Calculated properties

[hybrid DFT (HSE06)] wurtzite ZnO containing 41.7 at.% magnesium relative to total cations, fully relaxed, single Zn₂₈Mg₂₀O₄₈ SQS (remark: not checked against measurements): κ_⊥ (static, perpendicular to c, fixed strain) = 6.82, clamped static relative permittivity along the c axis = 7.85
[r2SCAN+rVV10] wurtzite GaN with Mg on 8.33% of the cation sites and Zr on 8.33% of the cation sites, (0001) film at 0% biaxial strain, one quasi-random Ga40Mg4Zr4N48 cell (remark: not checked against measurements): κ_⊥ (static, perpendicular to c, fixed strain) = 10.15, clamped static relative permittivity along the c axis = 12.31
[r2SCAN+rVV10] wurtzite Al₀.₇₅Sc₀.₂₅N containing 8.33 at.% indium relative to total cations, fully relaxed, single Al₃₂Sc₁₂In₄N₄₈ SQS: κ_⊥ (static, perpendicular to c, fixed strain) = 9.34, clamped static relative permittivity along the c axis = 12.09
[DFT-PBEsol] wurtzite AlN containing 4.17 at.% dysprosium relative to total cations, fully relaxed, single Al₄₆Dy₂N₄₈ SQS: κ_⊥ (static, perpendicular to c, fixed strain) = 8.62, clamped static relative permittivity along the c axis = 10.27
[DFT (LDA)] magnesium- and titanium-codoped wurtzite GaN, with 8.33% and 8.33% of cation sites occupied, respectively, (0001) film, -2% biaxial strain, one Ga₄₀Mg₄Ti₄N₄₈ SQS (remark: not checked against measurements): κ_⊥ (static, perpendicular to c, fixed strain) = 10.04, clamped static relative permittivity along the c axis = 11.75
[DFT-PBEsol] wurtzite AlN with Ca on 18.8% of the cation sites and compensating vacancies on 6.25% of the N sites, stress-free, one quasi-random Al39Ca9N45 cell: κ_⊥ (static, perpendicular to c, fixed strain) = 10.00, clamped static relative permittivity along the c axis = 15.11
[DFT-PBEsol] wurtzite AlN with Zn on 8.33% of the cation sites and Ti on 8.33% of the cation sites, (0001) film at +3% biaxial strain, one quasi-random Al40Zn4Ti4N48 cell (remark: not checked against measurements): κ_⊥ (static, perpendicular to c, fixed strain) = 9.99, clamped static relative permittivity along the c axis = 14.04
[hybrid DFT (HSE06)] zinc- and tin-codoped wurtzite AlN, with 4.17% and 4.17% of cation sites occupied, respectively, fully relaxed, single Al₄₄Zn₂Sn₂N₄₈ SQS: κ_⊥ (static, perpendicular to c, fixed strain) = 8.00, clamped static relative permittivity along the c axis = 9.47
[DFT (LDA)] lithium- and phosphorus-codoped wurtzite AlN, with 16.7% and 16.7% of cation sites occupied, respectively, fully relaxed, single Al₃₂Li₈P₈N₄₈ SQS (remark: the gap is narrow, which makes responses unsure): κ_⊥ (static, perpendicular to c, fixed strain) = 11.28, clamped static relative permittivity along the c axis = 12.58
[DFT (r2SCAN)] zinc- and titanium-codoped wurtzite AlN, with 16.7% and 16.7% of cation sites occupied, respectively, (0001) film, -3% biaxial strain, one Al₃₂Zn₈Ti₈N₄₈ SQS (remark: not checked against measurements): κ_⊥ (static, perpendicular to c, fixed strain) = 9.56, clamped static relative permittivity along the c axis = 11.20
[DFT-PBEsol] wurtzite AlN with Zn on 4.17% of the cation sites and Ge on 4.17% of the cation sites, stress-free, one quasi-random Al44Zn2Ge2N48 cell: κ_⊥ (static, perpendicular to c, fixed strain) = 8.46, clamped static relative permittivity along the c axis = 9.97
[r2SCAN+rVV10] wurtzite AlN with Ga on 12.5% of the cation sites and Gd on 12.5% of the cation sites, stress-free, one quasi-random Al36Ga6Gd6N48 cell: κ_⊥ (static, perpendicular to c, fixed strain) = 9.28, clamped static relative permittivity along the c axis = 10.93